Simulation summary

Within r²SCAN+rVV10, a loss peak (mostly the umbrella of CH3 bonded to Al) in the infrared difference spectrum (after less before, reacting groups only, field normal to the surface, 20 cm-1 line width) of the step O-AlMe(OiPr)* + H2O → O-Al(OH)(OiPr)* + CH4 (earlier: AlMe2(OiPr) monomer binds at O-H and loses Me as CH4) on amorphous InGaZnO4 with 6.9 OH per nm² (1.2 nm² cell) (remark: not checked against measurements; one small patch, and a learned potential made the glass; the product may have lower forms) is found to have an integrated IR intensity of a single line as high as the loss peak, per cell of 20 km/mol.
Within DD-PBE0 on HSE06 geometries, the Hg(Ga) defect in monoclinic Ga2O3 (charge +1, spin 1, on the Ga site with 6 O at a mean 2.00 Å, about Cs symmetry, nucleus: O with 2 Ga at 1.83 Å and 1 Hg at 2.09 Å, 2.09 Å from the atom with the most spin) is found to have a ¹⁷O hyperfine coupling (Axx + Ayy + Azz)/3 of -34.0 MHz, an A_dip(¹⁷O) (A∥ = A_iso + 2A_dip) of -14.3 MHz, a nuclear quadrupole coupling constant of ¹⁷O of 8.57 MHz and a Voronoi spin population of the atom of 0.164 electrons.
Within LAK on r²SCAN geometries, an O atom (bonded to 2 Ga and 1 Zn at 1.87 to 1.92 Å) in Ga-Zn-O in the amorphous phase (Ga:Zn at. ratio 1:1) (defect-free, melt-quenched sample 7) (remark: such values missed their lab check; a learned potential made the glass) is found to have a NQCC C_Q for ¹⁷O of 4.24 MHz.
Within BEEF-vdW on rev-vdW-DF2 geometries, an ordered monolayer of the carboxylic acid C7H5F9O2 (R-COOH → RCOO* + ½ H2, R = 1H,1H,2H,2H-perfluorohexyl) on (111) face of bare aluminum (2.9 molecules/nm², 1 per cell) (remark: not checked against measurements) is found to have a work function of the bare surface of 4.26 eV.
Within r2SCAN, antipolar orthorhombic (Pbca) ZrO2 with Ga on 12.5% of the cation sites and compensating vacancies on 3.12% of the O sites (clamped to the polar phase's (111) plane at +2% biaxial strain, in its own lowest orientation, one quasi-random Zr28Ga4O62 cell) (remark: not checked against measurements; the polar phase is strongly distorted) is found to have an energy relative to the polar orthorhombic Pca2_1 film of 55.8 meV per formula unit.
Potassium diffusion via vacancies in TaN in P-62m (occupying the Ta lattice site, associated with a missing Ta atom) was studied in r2SCAN, where its QTAIM charge of K in the ground-state configuration equals 0.69 e, its μ(K) in the lowest-energy state equals 0 Bohr magnetons, its relaxation volume in the lowest-energy state equals 1.1 Å³, its shortest K-N distance in the lowest-energy state equals 2.58 Å and its shortest K-Ta distance in the lowest-energy state equals 3.08 Å.
a 6-atom Mg cluster on Si(111), with one CH3 on each top Si atom (unreacted with the surface) was studied in rev-vdW-DF2 (remark: the same calculation in r2SCAN+rVV10 missed its lab check; a larger cell may hold a lower, longer shape; the heaped form may be barely stable, or a saddle), where its E(heaped or upright) − E(flat-lying) equals -0.18 eV.
Tungsten replacing carbon at the Shockley partial of 30° character in C in Fd-3m (Burgers vector 1/6⟨112⟩, line along ⟨110⟩, glide plane (111), core structure: glide set, with its core atoms paired along the line, one defect per 10.1 Å of line) was studied in HSE06 on r²SCAN geometries (remark: not checked against measurements), where its (+1/0) transition level above the bulk valence band maximum for the defect in bulk material equals 1.29 eV and its (0/-1) transition level above the bulk valence band maximum for the defect in bulk material equals 4.28 eV.
Within PBEsol, Mg/Hf co-substituted wurtzite-type AlN with cation fractions x_Mg = 25% and x_Hf = 25% and the dopants successively filling adjacent cation planes normal to [0001] (no applied stress, Al24Mg12Hf12N48 supercell, polarization reversed uniformly by way of the layered hexagonal phase) (remark: the same calculation in r2SCAN+rVV10 missed its lab check; real films switch at far lower fields) is found to have an Ec (intrinsic, max. path slope, forward) of 9.5 MV/cm and an intrinsic coercive field from the maximum slope of the switching path, backward of 9.5 MV/cm.
Within binary-encounter-Bethe (BEB) theory on G0W0 levels//ωB97X-D3(BJ), gaseous IrOCl3 (name: trichlorooxoiridium) (remark: not checked against measurements) is found to have a Maxwellian EII rate coefficient at kT_e = 2 eV of 3.2e-16 m³/s, a Maxwellian EII rate coefficient at kT_e = 3 eV of 2.9e-15 m³/s, a Maxwellian EII rate coefficient at kT_e = 5 eV of 2.1e-14 m³/s and a Maxwellian EII rate coefficient at kT_e = 10 eV of 1.1e-13 m³/s.
An O atom (neighbours In at 2.11 Å (which has 5 O), In at 2.15 Å (6 O), In at 2.23 Å (4 O), In at 2.38 Å (6 O); 1.89 Å from the defect) at an O vacancy (charge 0; the missing O was bonded to 3 In; nearest metals In at 2.1 Å, In at 2.2 Å, In at 2.8 Å, In at 3.6 Å and In at 3.6 Å) in amorphous In-Ga-Zn oxide (In:Ga:Zn = 10:1:1) was studied in r2SCAN (remark: such values missed their lab check; a learned potential made the glass; it may ionize in a larger cell; includes a lasting rearrangement of the glass), where its NQCC C_Q for ¹⁷O equals 2.39 MHz and its asymmetry parameter of the nuclear quadrupole interaction equals 0.84.
A surface Al atom (bonded to 5 O, and to C of the adsorbate; 1.6 Å below the adsorbate-free surface's top heavy atom) beside reacted AlMe3 (split into C2H6Al (on Al and O) and CH3 (on Al)) on OH-terminated α-Al2O3(1-102) with terminal and bridging OH densities of 4.1 and 4.1 nm⁻², respectively (coverage 0.82 × 10¹⁴ cm⁻²) was studied in r²SCAN ΔSCF on r²SCAN+rVV10 geometries (remark: its lab check passed, but had no case like this; its calibration, in a metal, may not carry over; other products may be lower), where its Al 2p3/2 binding energy (referenced to the vacuum level of the adsorbate-free surface, calibrated to one measured line) equals 79.28 eV.
Within r2SCAN, a Ga atom (bonded to 4 O; to 5 O without the defect; 3.89 Å from the defect) at an O vacancy (charge +2; the missing O was bonded to 2 Ga and 1 Zn; nearest metals Ga at 2.1 Å, Ga at 2.5 Å, Zn at 2.6 Å, Ga at 2.9 Å and Ga at 3.3 Å) in Ga-Zn-O in the amorphous phase (Ga:Zn at. ratio 5:1) (remark: such values missed their lab check; a learned potential made the glass; includes a lasting rearrangement of the glass) is found to have a C_Q(⁷¹Ga) of -19.6 MHz and an asymmetry parameter of the nuclear quadrupole interaction of 0.52.
Within HSE06-D3(BJ)//r²SCAN+rVV10, a neutral Al atom on In's site in clean InAs(111)B-2×2 (1.92 nm² cell) (remark: r2SCAN+rVV10 missed its lab check) is found to have a ΔE_seg from layer 6 to layer 2, negative when the atom prefers layer 2 of -0.12 eV and a ΔE(6→4), negative when favorable of 0.09 eV.
Within PBE0-D3(BJ)//ωB97X-D3(BJ), the gas-phase reaction of Ru(CH2CHCH2)2(cod) with Si2H6 giving Ru(CH2CHCH2)(SiH3)(cod) and SiH3CH2CHCH2 (cod: 1,5-cyclooctadiene) (remark: not checked against measurements; part of the path wasn't followed, so the barrier may be higher; a far lower saddle may exist) is found to have an activation enthalpy at 298 K relative to the separated reactants on the singlet surface of 112.8 kJ/mol.
Within rev-vdW-DF2, SiH2Cl2 adsorbed on Si-terminated CoSi2(111) precovered with 2.7 Me-amd per nm² (1.49 nm² cell, Me-amd: N,N'-dimethylacetamidinate) (remark: this method missed its lab check on clean surfaces; the layer has a lower arrangement that the search missed) is found to have an adsorption energy ΔE_ads (exothermic negative) of -0.76 eV.
Within LDA, a bilayer of GaSe-type Ga2SSe (S-Ga-Ga-Se from the bottom) in AbbA CaaC stacking (stacking order: bottom → top, anions: uppercase) (remark: not checked against measurements) is found to have a stacking energy relative to AbbA BccB of 3.72 meV per unit cell, a distance from the top atomic plane of the lower layer to the bottom atomic plane of the upper layer of 3.080 Å, an electrostatic potential difference (vacuum above minus vacuum below) of 433.8 mV, an interlayer C-mode frequency (rigid-layer approximation) of 14.5 1/cm and a rigid-layer LBM frequency of 26.8 1/cm.
Within ωB97M-V/SMD//B3LYP-D4, the transition state in the aqueous oxidation of the Si-Si bond of SiH2(SiH3)-SiH3 (a cluster model of silicon) by H2O2 with H3O⁺ (3 further explicit waters, etchant at 1 mol/L, its parts already together, one-step oxidation; at this point: 2 Si-O bonds form, Si-Si breaks, O-O breaks and 2 H transfers) is found to have a Wiberg bond index of the Si–Si bond to the leaving group of 0.82, an intrinsic atomic orbital partial charge on the central silicon atom of 0.17 e and a Wiberg bond order of the Si–O bond being formed of 0.12.
Within r2SCAN, a Zn atom (bonded to 4 O; 2.53 Å from the defect) at interstitial H (charge -1; as a hydroxyl; nearest metals Ga at 2.5 Å, Zn at 2.5 Å, Zn at 2.5 Å, Zn at 2.6 Å and Ga at 2.7 Å) in Ga-Zn-O in the amorphous phase (Ga:Zn at. ratio 2:1) (remark: such values missed their lab check; a learned potential made the glass; metals trap two of the electrons; includes a lasting rearrangement of the glass) is found to have a ⁶⁷Zn quadrupole coupling constant (C_Q) of -20.7 MHz and an asymmetry parameter of the nuclear quadrupole interaction of 0.36.
Within RPBE//rev-vdW-DF2, the H2* + Cl* → HCl* + H* step on Al/Sc-terminated Al3Sc(111) bearing a Cl precoverage of 8.6 atoms per nm² (slab area 1.16 × 10⁻¹⁴ cm² per cell) is found to have an activation energy Ea (reference: reactants adsorbed separately) of 1.43 eV and a reverse Ea relative to isolated adsorbed products of 0.87 eV.
Within PBEsol ΔSCF on r²SCAN+rVV10 geometries, a C atom (bonded to 3 H and N; one of 4 alike) of intact adsorbed Hf(NEtMe)4 on clean (110) surface of molybdenum (coverage 0.65 × 10¹⁴ cm⁻²) (remark: its lab check passed, but had no case like this) is found to have a C 1s core-level binding energy (CLBE, Fermi-level reference, aligned to one measured peak) of 285.49 eV.
Within optB88-vdW//rev-vdW-DF2, Ti(C6H6)2* on Si-terminated C54-TiSi2(111) with 3.9 preadsorbed N(CH3)2* per nm² (slab area 1.82 × 10⁻¹⁴ cm² per cell) (remark: the same calculation in rev-vdW-DF2 missed its lab check on clean surfaces) is found to have an adsorption energy ΔE_ads (exothermic negative) of -0.72 eV.
Al(N(CH3)2)2(Me-amd) adsorbed on Al/Cu-terminated θ-CuAl2(101) (Me-amd: N,N'-dimethylacetamidinate) was studied in detailed balance with unit sticking on rev-vdW-DF2 (remark: this method missed its lab check on binding energies), where its log10(k_des/s⁻¹) at 200 °C equals -0.1, its log10(k_des/s⁻¹) at 300 °C equals 3.8 and its log10(k_des/s⁻¹) at 400 °C equals 6.5.
Within rev-vdW-DF2 with HSE06 band edges, the B(As) defect in ordered AlSb0.5As0.5 in P-4m2 (chemically ordered alloy, elemental reservoirs (Δμi = 0 for all species)) (remark: not checked against measurements) is found to have a formation energy with the Fermi level at midgap of 2.76 eV and a stable charge state q at midgap EF of -2 e.
one Co adatom on 0.25 ML N/Cu(111) was studied in PBEsol (remark: the same calculation in r2SCAN+rVV10 missed its lab check on metal adatoms; the adatom is metastable, as it's lower once it enters or rearranges the surface; functionals disagree on its spin; the added element's arrangement is assumed), where its adsorption energy referenced to the isolated gas-phase atom (negative if bound) equals -6.066 eV.
the homogeneous gas-phase protolytic reaction between Ir(CH3O)F5 and CH3OH producing Ir(CH3O)2F4 and HF was studied in ωB97X-D3(BJ), where its transition-state entropy at 298 K and 1 bar (relative to the separated reactants, quartet path, step 2 of 2) equals -142.5 J/(mol K) and its zero-point contribution to the transition-state enthalpy (relative to the separated reactants, quartet path, step 2 of 2) equals -8.3 kJ/mol.
Within HSE06, the Ti(Al) defect in ordered In0.25Al0.75As in P-43m (alloy with an ordered atomic arrangement) is found to have a shortest Ti–As bond length, q = +1 of 2.48 Å, an off-center distance of the Ti dopant, charge state +1 of 0.01 Å, a shortest Ti–As bond length, q = 0 of 2.54 Å, an off-center distance of the Ti dopant, charge state 0 of 0.01 Å, a shortest Ti–As bond length, q = -1 of 2.58 Å and an off-center distance of the Ti dopant, charge state -1 of 0.01 Å.
Within r2SCAN, an additional O atom in a-Ni55W45 (averaged over cells) (remark: not checked against measurements; a cell of the glass isn't fully settled; the settled glass's own saddles weren't calculated, which makes the barrier unsure; a learned potential made the glass) is found to have a zero-point correction to the activation energy of permeation (from triplet O2 gas) of 0.02 eV.
The reaction Si-O + HCl → Si-Cl + H-O of one molecule with one Si-O bond in Zn2SiO4 (amorphous) (attack at Si with 4 O nearest neighbors, breaking a typical 1.61 Å bond to O, which has 1 Si and 2 Zn neighbors and bond angles of 108° and 143° with that bond) was studied in PBE0-D3(BJ) on r²SCAN+rVV10 geometries (remark: the same calculation in r2SCAN+rVV10 missed its lab check on reaction energies; a learned potential made the glass; other bonds change too; the search is unsure in glasses with a metal; the molecule falls apart with no barrier; the attacked bond doesn't fully break; includes a lasting rearrangement of the glass), where its energy of reaction from the separated gas molecule and glass, negative when energetically favored equals 0.88 eV.
Within r²SCAN molecular dynamics, one impact of a neutral 15 eV Ar atom on single layer of WS2 (incident normally, aimed 0.1 Å from the top W atom, path 1.77 Å from an outermost S and 1.80 Å from another outermost S, slab at 0 K, depth is distance below the host's highest atom, negative above it) (remark: one trajectory, not a mean) is found to have a net potential-energy increase ΔEp after 74.4 fs of 8.80 eV, a net potential-energy increase ΔEp after 90.5 fs of 8.07 eV, a net potential-energy increase ΔEp after 103.9 fs of 4.87 eV, a net potential-energy increase ΔEp after 116.7 fs of 2.36 eV, a net potential-energy increase ΔEp after 160.5 fs of 4.30 eV and a net potential-energy increase ΔEp after 499.6 fs of 5.71 eV.
Within LDA on r²SCAN+rVV10 geometries, a free-standing (001) film of 10 cation layers cut from rutile (P42/mnm) TiO2 (2×2 cell, with 2 × (3 O replaced by 2 N) on each face per 84 Å² cell) (remark: not checked against measurements) is found to have a surface energy per unit area (mean of both faces, relative to the crystal and free NH3 and H2O at 0 K) of 3.38 J/m2, an energy of the substituted film plus released H2O minus that of the bare film plus consumed NH3, per 3 O replaced by 2 N of 4.706 eV and an absolute electrostatic potential energy difference between the vacuum regions on either side of the slab of 0.39 eV.
The Na(Ga) defect in cubic GaAs (q = -1, S = 1/2, approximately C_3v symmetry) was studied in DD-PBE0 on HSE06 geometries, where its N↑ − N↓ summed over all As atoms equals 0.86 electrons, its N↑ − N↓ summed over all Ga atoms equals 0.08 electrons and its N↑ − N↓ summed over all Na atoms equals 0.06 electrons.